Simulation summary

1. orthorhombic ScTi₅Ir₆ (Immm, No. 71): DFT (r2SCAN) elastic stiffness constant C11 329 GPa, elastic stiffness constant C12 159 GPa, elastic stiffness constant C13 194 GPa, elastic stiffness constant C22 369 GPa, elastic stiffness constant C23 170 GPa, elastic stiffness constant C33 323 GPa
2. orthorhombic NbVMn (Amm2, No. 38): DFT (r2SCAN) Nb-4d N(E_F) per eV per Nb atom 0.59, V-3d N(E_F) per eV per V atom 0.77, Mn-3d N(E_F) per eV per Mn atom 0.72